We ran RPBE on r2SCAN geometries on a Ni dopant on a Zr site in zirconium disilicide (Cmcm, orthorhombic) (remark: not checked against measurements) and found that its solution energy (against bulk Ni and bulk Zr) is 2.61 eV.
When the ligand transfer F* + CH3COOH → CH3COO* + HF, which hands CH3COO to a top Zn atom (originally bonded to 4 F and 1 O) on fluorinated wurtzite ZnO (10-10) surface with an F coverage of 11.9 nm⁻² (surface area of 1.34 nm² per cell) is calculated with RPBE//r2SCAN+rVV10 (remark: not checked against measurements; the surface is metastable, as it has a lower form), the adsorption energy before reaction (negative if bound) is 0.04 eV, the reaction energy (from the separated reactants to the separated products) is 0.43 eV, the reaction energy (from the separated reactants to the adsorbed products, before desorption) is 0.40 eV, the desorption energy of the gaseous product is 0.03 eV and the reaction energy (from the separated reactants to the separated products, in the surface's lowest form found) is 0.42 eV.